Computed values

* Cl-covered InP(110) at a coverage of 8.2 Cl atoms/nm², starting from the clean surface, 1.47 nm² cell: r2SCAN+rVV10 (remark: a rebuilt layer, which a real surface needn't reach; from a provisional projection) mean ICOHP of the intact back bonds to P before the modification (surface In bonded to 1 Cl of the added atoms) -4.71 eV, mean ICOHP of the intact back bonds to P after the modification (surface In bonded to 1 Cl of the added atoms) -4.15 eV